Simulation summary

BaCa3Zn4Ge4 (C2/m)
functional: hybrid DFT (HSE06)
density of states within about 0.4 eV of the Fermi energy: 0.141 states/eV per atom

Ge5C (P2_1)
functional: optB88-vdW
density of states within about 0.4 eV of the Fermi energy: 0.332 states/eV per atom

Bi3Y3La3Te2Se (Cm)
functional: SOGGA
density of states within about 0.4 eV of the Fermi energy: 0.456 states/eV per atom
ΔE_mix vs. R3m LaYBiTe and R3m LaYBiSe: 6.334 meV per atom

MoTa8W3 (Immm), at 8 GPa
functional: DFT (LDA)
density of states within about 0.4 eV of the Fermi energy: 0.920 states/eV per atom

AgCu3V6 (Amm2)
functional: DFT (r2SCAN)
density of states within about 0.4 eV of the Fermi energy: 0.749 states/eV per atom
highest phonon frequency at q = 0 for the cell used in the calculation: 313.1 1/cm
ΔE_mix vs. I4/mmm V3Ag2 and I4/mmm V3Cu2: 31.86 meV per atom

MoW4Ta (Pm)
functional: HSE12s+SOC
density of states within about 0.4 eV of the Fermi energy: 0.307 states/eV per atom

LiPdSc2 (Immm)
functional: r2SCAN+D3(BJ)-ATM
density of states within about 0.4 eV of the Fermi energy: 0.743 states/eV per atom

InAl5As6 (P-31m)
functional: DFT (r2SCAN)
density of states within about 0.4 eV of the Fermi energy: 0.278 states/eV per atom